SnZrHf$_2$O$_8$ (No. 121) | MACE-MPA-0 (machine-learned potential) (remark: doubtful: the cell and its end members may not have kept one structure) | energy of mixing from Hf3ZrO8 and ZrSn3O8 in the I-42m structure: -0.049 meV/atom